According to HSE06, Si-site Cd (site 5 of 5) in 15R-carborundum (1 out of 35) has a computed maximum bandgap in the neighbourhood of the Fermi energy of 2.007 eV, a computed E_gap (HOMO-LUMO) of 0.141 eV, a total magnetic moment per cell of 2 μ_B and a maximum atom-resolved spin moment of 0.272 μ_B. As measured, undoped SiC (15R, R3m) has a band gap of 3.02 eV (0 K, indirect).